1. LaIr3Si2 (P6/mmm), -3% biaxial strain in the (0001) plane, other dimensions held: PET-MAD-S 1.6 (machine-learned potential) energy relative to the unstrained cell 40.44 meV/atom, mean in-plane stress, positive in tension -13.85 GPa
2. cubic perovskite HgCsF₃ (#221), +1% biaxial strain in the (001) plane: PET-MAD-S 1.6 (machine-learned potential) energy relative to the unstrained cell 1.098 meV/atom, mean in-plane stress, positive in tension 0.894 GPa
3. trigonal ZnCdSSe (#156), -2.4% uniaxial strain along [0001]: Stillinger-Weber (force field) energy relative to the unstrained cell 4.429 meV/atom, uniaxial stress, positive in tension -2.481 GPa
4. cubic SnSi₃Ge₄ (#215), +2% biaxial strain in the (001) plane: DFT-r2SCAN energy relative to the unstrained cell 7.724 meV/atom, mean in-plane stress, positive in tension 2.661 GPa
5. orthorhombic NbTaN₂ (#25), +2.4% biaxial strain in the (100) plane: PET-MAD-S 1.6 (machine-learned potential) energy relative to the unstrained cell 24.26 meV/atom, mean in-plane stress, positive in tension 14.71 GPa
6. hexagonal Zr₃Si₃N₈ (#174), +0.8% biaxial strain in the (0001) plane: DFT-PBE energy relative to the unstrained cell 1.303 meV/atom, mean in-plane stress, positive in tension 2.294 GPa
7. brannerite-type manganese metavanadate, -1% biaxial strain in the (010) plane: PET-OMat-S (machine-learned potential) energy relative to the unstrained cell 0.792 meV/atom, mean in-plane stress, positive in tension -1.115 GPa
8. hexagonal CuCaP (#194), +1% biaxial strain in the (0001) plane: SevenNet-0 (machine-learned potential) energy relative to the unstrained cell 2.062 meV/atom, mean in-plane stress, positive in tension 1.747 GPa
9. hcp titanium, +1.6% biaxial strain in the (0001) plane: PET-MAD-S 1.6 (machine-learned potential) energy relative to the unstrained cell 5.699 meV/atom, mean in-plane stress, positive in tension 3.244 GPa
10. hexagonal lanthana (#164), -1.5% biaxial strain in the (0001) plane: PET-OMAD-S (machine-learned potential) (remark: doubtful: it relaxed to a cell whose proportions differ from the given one's by over 8%) energy relative to the unstrained cell 3.861 meV/atom, mean in-plane stress, positive in tension -1.588 GPa
11. η-Sn₄Au (#68), +0.5% biaxial strain in the (001) plane: MACE-MPA-0 (machine-learned potential) energy relative to the unstrained cell 0.282 meV/atom, mean in-plane stress, positive in tension 0.341 GPa
12. Sn4GeSi3 (Pmm2), -1.2% biaxial strain in the (010) plane: DFT-PBE energy relative to the unstrained cell 3.053 meV/atom, mean in-plane stress, positive in tension -1.338 GPa
13. rhombohedral Ga₂In₃P₅ (#160), +1.5% uniaxial strain along [11-20]: DFT-PBEsol energy relative to the unstrained cell 1.541 meV/atom, uniaxial stress, positive in tension 1.448 GPa
14. 2H-germanium, -0.75% uniaxial strain along [11-20]: DFT-PBEsol energy relative to the unstrained cell 0.560 meV/atom, uniaxial stress, positive in tension -0.982 GPa
15. SrBaTi2O6 (P4/mmm), -2% biaxial strain in the (001) plane: PET-OMat-S (machine-learned potential) energy relative to the unstrained cell 11.01 meV/atom, mean in-plane stress, positive in tension -7.246 GPa
16. monoclinic Si₁₁C (#6), +1% biaxial strain in the (001) plane: GFN1-xTB (tight binding) energy relative to the unstrained cell 1.989 meV/atom, mean in-plane stress, positive in tension 1.669 GPa
17. Cu12Sn3Sb (Pmm2), -1.5% biaxial strain in the (001) plane: PET-OMat-S (machine-learned potential) energy relative to the unstrained cell 2.306 meV/atom, mean in-plane stress, positive in tension -1.707 GPa
18. rhombohedral AlCu₂Ag₂ (#160), -1.6% biaxial strain in the (0001) plane: PET-OMAD-S (machine-learned potential) energy relative to the unstrained cell 4.164 meV/atom, mean in-plane stress, positive in tension -3.154 GPa
19. hexagonal Ga₂CaP₂ (#194), +0.8% biaxial strain in the (0001) plane: CHGNet 0.3.0 (machine-learned potential) energy relative to the unstrained cell 0.657 meV/atom, mean in-plane stress, positive in tension 0.583 GPa
20. zinc-blende gallium arsenide, +3% biaxial strain in the (001) plane, other dimensions held: bond-order (force field) energy relative to the unstrained cell 20.70 meV/atom, mean in-plane stress, positive in tension 4.590 GPa
21. SiO2 (P6222), +2.4% biaxial strain in the (10-10) plane, other dimensions held: DFT-PBEsol energy relative to the unstrained cell 14.49 meV/atom, mean in-plane stress, positive in tension 6.919 GPa
22. matlockite-type BaFCl, +2.4% biaxial strain in the (001) plane: PBE+D3(BJ) energy relative to the unstrained cell 4.682 meV/atom, mean in-plane stress, positive in tension 1.248 GPa
23. WMo3S5Se3 (Cm), +0.75% biaxial strain in the (100) plane: PET-MAD-S 1.6+D3(BJ) (machine-learned potential) energy relative to the unstrained cell 1.720 meV/atom, mean in-plane stress, positive in tension 1.897 GPa
24. trigonal ScYN₂ (#156), -1% biaxial strain in the (0001) plane: DFT-PBEsol energy relative to the unstrained cell 3.554 meV/atom, mean in-plane stress, positive in tension -4.349 GPa